Calculated properties

LDA predicts that monoclinic CaTl2Br4 (C2/m, No. 12) (remark: doubtful: it includes the strain energy of another functional's geometry) has a formation energy of -1.5 eV/atom. AM05 gives Pt6In8Si (R-3) a formation energy of -0.4 eV/atom. vdW-DF3-opt1 gives Hf3ZrS8 (R-3m) (remark: doubtful: it includes the strain energy of another functional's geometry) a formation energy of -1.7 eV/atom. HSE06 predicts that orthorhombic CaPtAl4 (Cmcm, No. 63) (remark: doubtful: it includes the strain energy of another functional's geometry) has a formation energy of -0.7 eV/atom.